Simulation summary

compound  space group  theory  remark  ΔE_mix vs. Pm-3m SrTiO3 and Pm-3m SrHfO3 [meV per atom]
Sr2HfTiO6 (strontium hafnium titanium oxide)  Fm-3m  GGA-PBE  doubtful: the cell and its end members may not have kept one structure  4.534